Q: What does r2SCAN + SOC give for Y2Ni3Si5 (space group Ibam) (r2SCAN structure, axes c < a < b)?
A: The ballistic conductance per unit area across the (001) plane is 0.353 ×10¹⁵ S/m², the ballistic conductance per unit area across the (100) plane is 0.243 ×10¹⁵ S/m², the ballistic conductance per unit area across the (010) plane is 0.319 ×10¹⁵ S/m², the ballistic conductance per unit area across the (110) plane is 0.280 ×10¹⁵ S/m², the ballistic conductance per unit area across the (101) plane is 0.326 ×10¹⁵ S/m² and the ballistic conductance per unit area across the (011) plane is 0.353 ×10¹⁵ S/m².

Task: estimate the HSE06 on r2SCAN geometries result for a Zn atom (neighbours O at 1.87, 1.91 and 1.93 Å; nearest metal In at 3.05 Å; 1.96 Å from the defect) at an O vacancy holding one H (charge 0; as H on metal; the missing O was bonded to 1 In and 2 Ga; nearest metals In at 1.9 Å, Zn at 2.0 Å, In at 2.4 Å, In at 2.5 Å and Ga at 3.4 Å) in amorphous In-Ga-Zn oxide (In:Ga:Zn = 4:1:1) (remark: not checked against measurements; a learned potential made the glass; the structure isn't a minimum in HSE06; the isotropic part lacks core polarization; this form is never the stable one in HSE06).
Answer: zinc-67 isotropic hyperfine constant 11.4 MHz, smallest-magnitude principal value of the ⁶⁷Zn hyperfine tensor 5.1 MHz, zinc-67 principal hyperfine parameter A of intermediate magnitude 7.1 MHz and ⁶⁷Zn hyperfine tensor eigenvalue of greatest magnitude 21.9 MHz

Task: estimate the r2SCAN+rVV10 result for bis(ethylcyclopentadienyl)ruthenium adsorbed on a full inhibitor layer of trimethylamine (bound by NMe3 → C3H8N* + ½ H2; 3.2 per nm²) on clean (0001) surface of ruthenium (cell footprint 1.57 nm²).
Answer: closest-contact distance r_min from adsorbate H to inhibitor H 2.04 angstrom, height of the precursor's Ru relative to the undisturbed layer's topmost non-H atom 3.0 angstrom and net molecular charge in the adsorbed state (Bader partitioning) -0.03 e

Q: What does rev-vdW-DF2//r2SCAN+rVV10 give for H2O2 adsorbed on β-Si3N4(0001) with 6.0 NH2 and 6.0 NH per nm² (coverage 0.67 per nm², intact) (remark: not checked against measurements)?
A: The adsorption energy, negative when adsorption is favourable is -0.61 eV.